DFT results

Crystal, Symmetry, Theory, Remark, Result
MgZnS2, "Cm, no. 8", r2SCAN shifted to the HSE06 gap, -, refractive index at long wavelengths 2.12; electronic permittivity 4.50; refractive index at 589 nm 2.19; birefringence at long wavelengths 0.012; birefringence at 589 nm 0.015; Abbe number 22
Hf3Fe2Cu, "P4/mmm, no. 123", r2SCAN, "metallic, and in good metals electrons carry most of the heat", bulk over shear modulus 2.29; longitudinal sound speed 4.23 km/s; transverse sound speed 2.22 km/s; mean sound speed 2.48 km/s; Debye temperature 293 K; minimum lattice thermal conductivity 0.76 W/(m K)
LiAcPH, "P4/nmm, no. 129", r2SCAN + SOC, -, valence spin splitting 0.00 meV; valence spin splitting coefficient α 0.00 eV Å; conduction spin splitting 0.00 meV; conduction spin splitting coefficient α 0.00 eV Å
Ag2InCl5, "Cm, no. 8", r2SCAN+rVV10, -, energy above hull 85 meV/atom; cohesive energy 2.92 eV/atom; density 4.10 g/cm³